First-principles data

tetragonal Ga2O6Sr3 (I4/mmm, No. 139) was studied in r²SCAN's bands fitted to HSE06's (with spin-orbit coupling), where its energy gap Eg of the band structure used, at the HSE06+SOC level equals 2.85 eV.

Within r²SCAN's bands fitted to HSE06's (with spin-orbit coupling), orthorhombic BiLaSe3 (Cmcm, No. 63) is found to have an energy gap Eg of the band structure used, at the HSE06+SOC level of 0.45 eV.

Within r²SCAN's bands fitted to HSE06's (with spin-orbit coupling), orthorhombic Ba3CeTe7 (Imm2, No. 44) is found to have an energy gap Eg of the band structure used, at the HSE06+SOC level of 0.80 eV.

tetragonal CdIn2P4Sn (I-42m, No. 121) (temperature: 300, bands: hse06, carriers: holes, doping: 19) was studied in r²SCAN's bands fitted to HSE06's (with spin-orbit coupling), where its energy gap Eg of the band structure used, at the HSE06+SOC level equals 1.29 eV.

rhombohedral SeTeZn2 (R3m, No. 160) was studied in r²SCAN's bands fitted to HSE06's (with spin-orbit coupling), where its energy gap Eg of the band structure used, at the HSE06+SOC level equals 1.29 eV.

Within r²SCAN's bands fitted to HSE06's (with spin-orbit coupling), cubic Bi4Cu3La3 (I-43d, No. 220) is found to have an energy gap Eg of the band structure used, at the HSE06+SOC level of 0.26 eV.

Within r²SCAN's bands fitted to HSE06's (with spin-orbit coupling), orthorhombic CsLaTe3Zn (Cmcm, No. 63) is found to have an energy gap Eg of the band structure used, at the HSE06+SOC level of 2.04 eV.